{"compound": "Cr", "space_group": "Im-3m", "system": "(110) surface, slab: large", "method": "RPBE", "ΔE_N (RPBE) [eV]": -1.57}
{"compound": "Li4Pr3Sn4", "space_group": "Immm, orthorhombic", "method": "RPBE", "remark": "−0.37 eV on another face", "ΔE_N (RPBE) [eV]": -0.04}